Computed values

[HSE06 ΔSCF] Si(001)/SiO2/Hf0.5Zr0.5O2 stack, O atom (bonded to 1 Si at 1.63 Å, 1 Hf at 2.07 Å and 1 Zr at 2.29 Å; 2.3 Å from the defect's centre; 0.3 Å into the amorphous SiO2 from the SiO2/Hf0.5Zr0.5O2 interface nearest the channel's lower face) at an O vacancy (charge 0; 0.1 Å into the amorphous SiO2 from the SiO2/Hf0.5Zr0.5O2 interface nearest the channel's lower face) in a stack (remark: atoms' shifts narrowly missed their lab check; one small model of the interface): core-level O 1s binding-energy shift (relative to the same atom without the defect) = 0.09 eV
[HSE06 on r²SCAN geometries] amorphous phase of In-Ga-Zn-O with 1:1:4 cation stoichiometry, metal with a share of the trapped electrons at interstitial H (charge -1; with two electrons trapped on metals) (remark: such values missed their lab check, which had only other elements; a learned potential made the glass; some sites may ionize in a larger cell; some sites aren't minima in HSE06; some sites include a lasting rearrangement of the glass; most sites are probably less stable than at charge +1): size of the quadrupole coupling C_Q of ¹¹⁵In (mean over 26 sites where that is In) = 318 MHz, size of the quadrupole coupling C_Q of ¹¹⁵In (lowest of 26 sites where that is In) = 174 MHz, size of the quadrupole coupling C_Q of ¹¹⁵In (highest of 26 sites where that is In) = 525 MHz, scatter (1σ) of the size of the quadrupole coupling C_Q of ¹¹⁵In (over 26 sites where that is In) = 100 MHz, size of the quadrupole coupling C_Q of ¹¹⁵In (mean over the 12 sites where it's bonded to 3 O) = 326 MHz, size of the quadrupole coupling C_Q of ¹¹⁵In (mean over the 10 sites where it's bonded to 4 O) = 296 MHz